Calculated properties

We ran DFT-r2SCAN on B20 CoGe (P213) and found that its bulk modulus is 178 GPa.
We ran DFT-r2SCAN on cubic zinc(II) oxide (ZnO) (#216) and found that its bulk modulus is 149 GPa. When ZnO (P63mc) is measured, the bulk modulus is 139.4 GPa (adiabatic).
When tetragonal NaGaSe₂ (#140) is calculated with DFT-PBEsol, the bulk modulus is 31 GPa.
We ran PET-OMAD-S (machine-learned potential) on TlI-type TlCl (Cmcm) and found that its bulk modulus is 19 GPa. Experimentally, TlCl (CsCl type, Pm-3m) has a bulk modulus of 24.04 GPa (single crystal, 300 K, adiabatic, ultrasonic pulse).
When hexagonal LiTlIn₂C₂ (#187) is calculated with DFT-PBEsol, the bulk modulus is 41 GPa.
When tetragonal InAlSb₂ (#115) is calculated with PET-OMat-S+D3(BJ) (machine-learned potential), the bulk modulus is 45 GPa.
When spinel MgRh2O4 (Fd-3m) is calculated with DFT-r2SCAN, the bulk modulus is 188 GPa.
When rhombohedral TlScTe₂ (#166) is calculated with PET-OMat-S (machine-learned potential), the bulk modulus is 33 GPa.
We ran SevenNet-l3i5 (machine-learned potential) on L12 NbZn₃ and found that its bulk modulus is 129 GPa.
When cubic Mg₃PH₃ (#221) is calculated with PET-OMat-S (machine-learned potential), the bulk modulus is 53 GPa.
We ran MACE-MPA-0 (machine-learned potential) on rhombohedral AsNiO₃ (#167) (remark: not the ground state; doubtful: it relaxed to a cell whose proportions differ from the given one's by over 8%) and found that its bulk modulus is 132 GPa.
We ran SevenNet-0 (machine-learned potential) on tetragonal LuIn₂Ga (#123) and found that its bulk modulus is 53 GPa.